Computed values

According to revPBE, TaTi (P3m1) has a Fermi-level density of states of 1.471 states/eV per atom. At the vdW-DF-C09 level, ordered Ta$_{0.5}$Nb$_{0.5}$N (P$\bar{6}$m2) (at 3 GPa) shows a Fermi-level density of states of 0.184 states/eV per atom and an average Fermi velocity of 4.612 10⁵ m/s.